transition-state theory on r2SCAN+rVV10 run on a single Co adatom on two layers of pseudomorphic Al on Ru(0001) (remark: not checked against measurements; the adatom is metastable, as it's lower once it enters or rearranges the surface; the added element's arrangement is assumed; the prefactor is assumed, and may be tenfold off; only a scale, as the barrier is under 3 kT) finished: rate per path of the adatom exchange mechanism with a surface-layer atom at 25 °C = 3.9e+12 s⁻¹, rate per path of the adatom exchange mechanism with a surface-layer atom at 100 °C = 3.8e+12 s⁻¹, rate per path of the adatom exchange mechanism with a surface-layer atom at 250 °C = 3.8e+12 s⁻¹, rate per path of the adatom exchange mechanism with a surface-layer atom at 400 °C = 3.8e+12 s⁻¹
transition-state theory on r2SCAN+rVV10 run on lone Sn ad-atom on Mo(211) (remark: this method missed its lab check on barriers; the slab's magnetism may be an artefact; the prefactor is assumed, and may be tenfold off) finished: rate per path of the adatom exchange mechanism with a surface-layer atom at 25 °C = 6.5e-18 s⁻¹, rate per path of the adatom exchange mechanism with a surface-layer atom at 100 °C = 5.4e-12 s⁻¹, rate per path of the adatom exchange mechanism with a surface-layer atom at 250 °C = 3e-05 s⁻¹, rate per path of the adatom exchange mechanism with a surface-layer atom at 400 °C = 0.17 s⁻¹
transition-state theory on r2SCAN+rVV10 with PBEsol's prefactor run on single Co adatom on Ta(110) with Mn in a quarter of its top layer (remark: not checked against measurements; the adatom is partly embedded, or the surface buckles under it; functionals disagree on its spin; the clean slab's structure differs between functionals; the added element's arrangement is assumed; the prefactor is assumed, and may be tenfold off) finished: rate per path of the adatom exchange mechanism with a surface-layer atom at 25 °C = 0.00017 s⁻¹, rate per path of the adatom exchange mechanism with a surface-layer atom at 100 °C = 0.36 s⁻¹, rate per path of the adatom exchange mechanism with a surface-layer atom at 250 °C = 2100 s⁻¹, rate per path of the adatom exchange mechanism with a surface-layer atom at 400 °C = 270000 s⁻¹
transition-state theory on RPBE with r2SCAN+rVV10's prefactor run on a single Co adatom on Al(111) with Zn in a quarter of its top layer (remark: not checked against measurements; the search for paths was incomplete; a lower route may have been missed; the adatom is metastable, as it's lower once it enters or rearranges the surface; a saddle lies slightly off the traced path; functionals disagree on its spin; the added element's arrangement is assumed; the prefactor is assumed, and may be tenfold off) finished: rate per path of the adatom exchange mechanism with a surface-layer atom at 25 °C = 5.7e+09 s⁻¹, rate per path of the adatom exchange mechanism with a surface-layer atom at 100 °C = 2.2e+10 s⁻¹, rate per path of the adatom exchange mechanism with a surface-layer atom at 250 °C = 1e+11 s⁻¹
transition-state theory on RPBE with PBEsol's prefactor run on lone Al ad-atom on Pd(100) (remark: the same calculation in r2SCAN+rVV10 missed its lab check on barriers; the program warned about an electronic state; the slab's magnetism may be an artefact; the prefactor is assumed, and may be tenfold off) finished: rate per path of the adatom exchange mechanism with a surface-layer atom at 25 °C = 5.5e+06 s⁻¹, rate per path of the adatom exchange mechanism with a surface-layer atom at 100 °C = 9.5e+07 s⁻¹, rate per path of the adatom exchange mechanism with a surface-layer atom at 250 °C = 2.5e+09 s⁻¹, rate per path of the adatom exchange mechanism with a surface-layer atom at 400 °C = 1.5e+10 s⁻¹
transition-state theory on RPBE with r2SCAN+rVV10's prefactor run on single W adatom on Cu(111) with Si in a quarter of its top layer (remark: not checked against measurements; functionals disagree on its spin; the added element's arrangement is assumed; the prefactor is assumed, and may be tenfold off) finished: rate per path of the adatom exchange mechanism with a surface-layer atom at 25 °C = 37000 s⁻¹, rate per path of the adatom exchange mechanism with a surface-layer atom at 100 °C = 1.7e+06 s⁻¹, rate per path of the adatom exchange mechanism with a surface-layer atom at 250 °C = 1.3e+08 s⁻¹, rate per path of the adatom exchange mechanism with a surface-layer atom at 400 °C = 1.4e+09 s⁻¹
transition-state theory on r2SCAN+rVV10 with PBEsol's prefactor run on single Ru adatom on a pseudomorphic Ru monolayer on Pt(111) (remark: not checked against measurements; the slab's magnetism may be an artefact; the added element's arrangement is assumed; the prefactor is assumed, and may be tenfold off) finished: rate per path of the adatom exchange mechanism with a surface-layer atom at 25 °C = 4.2e-07 s⁻¹, rate per path of the adatom exchange mechanism with a surface-layer atom at 100 °C = 0.0027 s⁻¹, rate per path of the adatom exchange mechanism with a surface-layer atom at 250 °C = 57 s⁻¹, rate per path of the adatom exchange mechanism with a surface-layer atom at 400 °C = 14000 s⁻¹
transition-state theory on r2SCAN+rVV10 with PBEsol's prefactor run on one molybdenum adatom on a 1×1 commensurate cobalt overlayer two atomic layers thick on Rh(111) (remark: not checked against measurements; it's partly embedded in the top layer; functionals disagree on its spin; the added element's arrangement is assumed; the prefactor is assumed, and may be tenfold off) finished: rate per path of the adatom exchange mechanism with a surface-layer atom at 25 °C = 380000 s⁻¹, rate per path of the adatom exchange mechanism with a surface-layer atom at 100 °C = 9.9e+06 s⁻¹, rate per path of the adatom exchange mechanism with a surface-layer atom at 250 °C = 4e+08 s⁻¹, rate per path of the adatom exchange mechanism with a surface-layer atom at 400 °C = 3.1e+09 s⁻¹